Calculated properties

LDA gives Al3GaP2As2 in Fmm2 a formation energy referenced to the P-4m2 phases of Al2PAs and Ga2PAs of 2.481 meV per atom.
GFN1-xTB (tight binding) predicts that orthorhombic GaAlPAs in No. 24 has a formation energy referenced to the P-4m2 phases of Al2PAs and Ga2PAs of -40.70 meV per atom.